Simulation summary

C$_{6}$H$_{6}$N$_{4}$Ni [Pbcn, no. 60] / r2SCAN+rVV10 / average Bader charge of Ni 0.97 e / average Bader charge of C 0.60 e / average Bader charge of N -1.29 e / average Bader charge of H 0.09 e
CsK2PuO5 [Immm] / r2SCAN+U / average Bader charge of Cs 0.87 e / average Bader charge of K 0.86 e / average Bader charge of Pu 2.72 e / average Bader charge of O -1.06 e
La2CoNiSn4 [Amm2] / r²SCAN / average Bader charge of La 1.48 e / average Bader charge of Co -0.47 e / average Bader charge of Ni -0.63 e / average Bader charge of Sn -0.47 e
Cs$_{3}$YAc$_{2}$Se$_{6}$ [C2/m, no. 12] / r2SCAN+rVV10 / average Bader charge of Cs 0.78 e / average Bader charge of Y 1.99 e / average Bader charge of Ac 2.00 e / average Bader charge of Se -1.39 e
Co2PaOsO8 [Cmmm] / r2SCAN+U / average Bader charge of Co 1.50 e / average Bader charge of Pa 2.98 e / average Bader charge of Os 2.70 e / average Bader charge of O -1.09 e
Mg$_{2}$Ru$_{2}$In [Cmmm, no. 65] / r²SCAN / average Bader charge of Mg 1.52 e / average Bader charge of Ru -1.49 e / average Bader charge of In -0.05 e
Mg3ZrZn4 [P4/mmm] / r²SCAN / average Bader charge of Mg 1.54 e / average Bader charge of Zr 1.10 e / average Bader charge of Zn -1.43 e
YbAm$_{2}$NbO$_{6}$ [P2$_{1}$/c, no. 14] / r²SCAN / average Bader charge of Yb 1.88 e / average Bader charge of Am 1.75 e / average Bader charge of Nb 2.75 e / average Bader charge of O -1.35 e
TiCoSn [Pnma, no. 62] / r²SCAN / average Bader charge of Ti 1.26 e / average Bader charge of Co -0.62 e / average Bader charge of Sn -0.64 e
BaEu(OH)2Cl2 [P3m1] / r²SCAN / average Bader charge of Ba 1.60 e / average Bader charge of Eu 1.62 e / average Bader charge of O -1.34 e / average Bader charge of H 0.55 e / average Bader charge of Cl -0.82 e
Fr2LiGdAt6 [#225] / r2SCAN+rVV10 / average Bader charge of Fr 0.83 e / average Bader charge of Li 0.90 e / average Bader charge of Gd 1.78 e / average Bader charge of At -0.73 e
BaBiZnF$_{7}$ [P2$_{1}$/c, no. 14] / r²SCAN / average Bader charge of Ba 1.77 e / average Bader charge of Bi 2.26 e / average Bader charge of Zn 1.50 e / average Bader charge of F -0.79 e
HfPt$_{8}$ [I4/mmm, no. 139] / r²SCAN / average Bader charge of Hf 2.02 e / average Bader charge of Pt -0.25 e
Ni3Cr2Ti(PO4)6 [R3] / r2SCAN+U / average Bader charge of Ni 1.52 e / average Bader charge of Cr 2.01 e / average Bader charge of Ti 2.46 e / average Bader charge of P 3.90 e / average Bader charge of O -1.43 e
Ba$_{2}$Zn$_{3}$Al$_{4}$Ge [P-4m2, no. 115] / r²SCAN / average Bader charge of Ba 1.17 e / average Bader charge of Zn -0.96 e / average Bader charge of Al 0.52 e / average Bader charge of Ge -1.56 e
KSbSeS [C2, no. 5] / r2SCAN+rVV10 / average Bader charge of K 0.81 e / average Bader charge of Sb 1.07 e / average Bader charge of Se -0.89 e / average Bader charge of S -1.00 e
Y$_{2}$Cu$_{2}$Se [R-3m, no. 166] / r²SCAN / average Bader charge of Y 1.74 e / average Bader charge of Cu -0.97 e / average Bader charge of Se -1.55 e
La$_{2}$Ag$_{3}$ [Fdd2, no. 43] / r²SCAN / average Bader charge of La 1.30 e / average Bader charge of Ag -0.87 e
Hf$_{3}$Au$_{4}$Ge$_{2}$ [P-62m, no. 189] / r²SCAN / average Bader charge of Hf 1.75 e / average Bader charge of Au -0.91 e / average Bader charge of Ge -0.81 e
In$_{12}$Sn$_{3}$Bi [P4/mmm, no. 123] / r²SCAN / average Bader charge of In 0.07 e / average Bader charge of Sn -0.18 e / average Bader charge of Bi -0.28 e
CsTa(AsO4)2 [#12] / r²SCAN / average Bader charge of Cs 0.92 e / average Bader charge of Ta 3.14 e / average Bader charge of As 2.87 e / average Bader charge of O -1.23 e
C4H6CdClN2O4P [P-1, No. 2] / r2SCAN+rVV10 / average Bader charge of Cd 1.32 e / average Bader charge of C 0.42 e / average Bader charge of P 3.70 e / average Bader charge of O -1.44 e / average Bader charge of N -1.30 e / average Bader charge of H 0.39 e
MgAuZn2 [Cmcm] / r²SCAN / average Bader charge of Mg 1.59 e / average Bader charge of Au -1.64 e / average Bader charge of Zn 0.02 e
VCr$_{5}$Ge$_{2}$ [P-4m2, no. 115] / r²SCAN / average Bader charge of V 0.75 e / average Bader charge of Cr 0.25 e / average Bader charge of Ge -1.00 e
C$_{16}$H$_{17}$ClN$_{2}$O$_{4}$ [P-1, no. 2] / r2SCAN+rVV10 / average Bader charge of C 0.34 e / average Bader charge of H 0.06 e / average Bader charge of O -1.19 e / average Bader charge of N -0.76 e / average Bader charge of Cl -0.25 e
Mn2CrSe4 [P1] / r²SCAN / average Bader charge of Mn 1.07 e / average Bader charge of Cr 1.11 e / average Bader charge of Se -0.81 e
TiFeIr2 [P4/mmm] / r²SCAN / average Bader charge of Ti 1.59 e / average Bader charge of Fe 0.61 e / average Bader charge of Ir -1.10 e
BaMgGaSn$_{2}$ [I-4m2, no. 119] / r²SCAN / average Bader charge of Ba 1.25 e / average Bader charge of Mg 1.47 e / average Bader charge of Ga -0.30 e / average Bader charge of Sn -1.21 e
C$_{8}$H$_{12}$I$_{2}$N$_{4}$Se$_{2}$ [P-1, no. 2] / r2SCAN+rVV10 / average Bader charge of C 0.51 e / average Bader charge of H 0.17 e / average Bader charge of N -1.33 e / average Bader charge of Se 0.24 e / average Bader charge of I -0.64 e
LiCaHg [Cmcm, no. 63] / r²SCAN / average Bader charge of Li 0.85 e / average Bader charge of Ca 1.33 e / average Bader charge of Hg -2.18 e
C$_{9}$H$_{6}$O$_{7}$Sr [P-1, no. 2] / r2SCAN+rVV10 / average Bader charge of Sr 1.71 e / average Bader charge of H 0.37 e / average Bader charge of C 0.56 e / average Bader charge of O -1.28 e
CaAu$_{12}$ [I4/mmm, no. 139] / r²SCAN / average Bader charge of Ca 1.55 e / average Bader charge of Au -0.13 e